Q: What does DFT (LDA) give for rutile vanadium dioxide(100) surface (thickness t = 6.9 Å) (remark: doubtful)?
A: The work function is 5.95 eV.
Experimentally, VO2 (P21/c) has a work function of 4.81 eV.

Task: estimate the DFT-PBEsol result for a freestanding sheet of tantalum(IV) sulfide.
Answer: work function 5.94 eV

Q: What does DFT (LDA) give for MoAl2(010) surface [Cmmm] (thickness t = 18.2 Å)?
A: The work function is 4.55 eV.

Q: What does DFT (LDA) give for a freestanding sheet of PtCdSb3 [I4mm] (2 monolayers) (remark: doubtful)?
A: The work function is 4.55 eV.

Task: estimate the DFT-r2SCAN result for a film, in (110) orientation, of iron monoaluminide (roughly 8 angstroms thick) (remark: doubtful).
Answer: work function 4.61 eV

Task: estimate the DFT-r2SCAN result for pyrite-type palladium diarsenide(001) surface (thickness t = 12.2 Å).
Answer: work function 5.15 eV

Task: estimate the DFT-PBEsol result for the (100) surface of RuNiSi2 [P21] (13.7 Å film).
Answer: work function 4.45 eV

Q: What does DFT-r2SCAN give for a neutral W-on-Te antisite in a sheet of WSeTe (supercell of 36 atoms) (remark: doubtful)?
A: The work function is 4.41 eV.

Q: What does PW91 give for rock-salt zirconium mononitride(001) surface [Fm-3m] (thickness t = 9.1 Å)?
A: The work function is 1.84 eV.
When ZrN (Fm-3m) is measured, the work function is 3.9 eV.

Task: estimate the DFT-r2SCAN result for the (110) surface of Fe2CoMn [P4/mmm] (7.8 Å film) (remark: doubtful).
Answer: work function 4.84 eV

Q: What does DFT-PBE give for CoAgAl(11-20) surface [P3m1] (thickness t = 7.0 Å)?
A: The work function is 4.27 eV.

Q: What does DFT-PBE give for a freestanding sheet of Ge2MoCrTe6 [R3] (2 monolayers)?
A: The work function is 4.81 eV.

Task: estimate the DFT-PBEsol result for CuZn(10-10) surface [R-3m] (thickness t = 5.3 Å).
Answer: work function 4.37 eV

Task: estimate the r²SCAN+rVV10 result for a film, in (10-10) orientation, of nickel arsenide (roughly 9 Å in thickness, outermost As sites occupied by Bi).
Answer: work function 4.24 eV

Q: What does revPBE give for Mo2Re(001) surface [Fmmm] (thickness t = 19.9 Å)?
A: The work function is 4.60 eV.

Q: What does DFT-PBE give for copper(II) oxide(101) surface [P42/mmc] (thickness t = 5.0 Å)?
A: The work function is 5.65 eV.
When CuO (C2/c) is measured, the work function is 5.34 eV (photoemission).

Q: What does vdW-DF-cx give for Au3In(100) surface [Pmmn] (thickness t = 9.4 Å)?
A: The work function is 4.98 eV.

Task: estimate the PW91 result for LaCuSbO(100) surface [P4/nmm] (thickness t = 8.2 Å).
Answer: work function 2.81 eV

Q: What does DFT-PBE give for orthorhombic palladium monosilicide(100) surface (thickness t = 8.3 Å)?
A: The work function is 4.84 eV.

Task: estimate the DFT-PBEsol result for InAl2(10-10) surface [P-3m1] (thickness t = 13.3 Å).
Answer: work function 3.84 eV

Q: What does optB86b-vdW give for a film, in (001) orientation, of Al2Cu (thickness ≈ 13 Å, indexed as {111} in the underlying cubic cell, Ni substituted for the outermost Cu)?
A: The work function is 4.50 eV.

Q: What does DFT-PBE give for a neutral Bi-on-Te antisite (next to 3 Bi and 3 Sb) in a sheet of BiSbTe3 (supercell of 20 atoms)?
A: The work function is 5.01 eV.

Task: estimate the DFT-PBE result for the (110) surface plane of galena (lead(II) sulfide) [Fm-3m] (thickness t = 6.4 Å).
Answer: work function 4.27 eV
Measurements on PbS (Fm-3m) find a work function of 4.8 eV.

Q: What does DFT-PBEsol give for MnP-type platinum monogermanide(010) surface (thickness t = 5.5 Å)?
A: The work function is 4.75 eV.

Task: estimate the DFT-PBEsol result for Sc3In2AlN6(100) surface [C2/m] (thickness t = 4.8 Å).
Answer: work function 3.71 eV

Q: What does DFT-PBEsol give for β-diantimony tetroxide(001) surface (thickness t = 11.7 Å)?
A: The work function is 6.36 eV.

Q: What does DFT-PBEsol give for C substituting for As in a sheet of BAs (1 in 16)?
A: The work function is 5.21 eV.

Q: What does DFT (LDA) give for IrCu(11-20) surface [P-6m2] (thickness t = 4.0 Å)?
A: The work function is 4.81 eV.

Q: What does optB88-vdW give for the (11-20) surface of AuCd [R-3m] (6.0 Å film)?
A: The work function is 4.40 eV.

Task: estimate the DFT-PBE result for PdNiGeSi(010) surface [Pmn21] (thickness t = 5.5 Å).
Answer: work function 4.58 eV

Q: What does DFT-r2SCAN give for AlB2P2As(11-20) surface [P3m1] (thickness t = 10.0 Å)?
A: The work function is 4.62 eV.

Q: What does DFT-PBEsol give for TiMoNi4(110) surface [C2/m] (thickness t = 10.1 Å)?
A: The work function is 4.58 eV.